Computed values

formula, space group, method, bulk modulus [GPa]
Ta2GaB, P63/mmc, PET-OMat-S (machine-learned potential), 166